First-principles data

## anatase TiO2 (space group I41/amd), Mg on Ti's site, charge -1, spin 1/2, about C2v symmetry, nucleus: Ti with 6 O at 1.84 to 2.07 Å, 2.07 Å from the atom with the most spin, mean of 2 alike
r2SCAN on HSE06 geometries results
remark: this charge is never the stable one
⁴⁷Ti quadrupolar coupling constant: 16.4 MHz
Voronoi atomic spin population ρ: -0.025 electrons

## β-Si3N4, H_{i}–Ti_{Si}, charge 0, spin 1/2, about Cs symmetry, nucleus: Ti with 5 N at 1.91 to 2.54 Å and 1 H at 2.32 Å, part of the defect and with the most spin
DD-PBE0 on HSE06 geometries results
remark: not checked against measurements
⁴⁷Ti quadrupolar coupling constant: 51.8 MHz